Calculations on orthorhombic In₂PbRbBr₅ (Cmc2₁, No. 36) with r2SCAN+rVV10 yield a number of electrons in occupied 4p states per Rb atom of 6.0, a band center ε_4p − E_VBM of occupied Rb states of -10.81 eV, a number of electrons in occupied 6s states per Pb atom of 2.0, a band center ε_6s − E_VBM of occupied Pb states of -7.34 eV, a number of electrons in occupied 6p states per Pb atom of 1.4 and a number of electrons in occupied 5s states per In atom of 1.9.

With r²SCAN, we obtain for tetragonal Ga₂NbTi₂ (P4/mbm, No. 127) a resistivity–mean free path product along the worst axis of 18.7 ×10⁻¹⁶ Ω m².

Calculations on Na2UO2Se2 (C2/m) with r²SCAN yield an average electron effective mass of 11.00 m_e.

With r²SCAN, we obtain for tetragonal RhPtO₄ (I4₁md, No. 109) a mean atomic volume of 10.6 A^3/atom.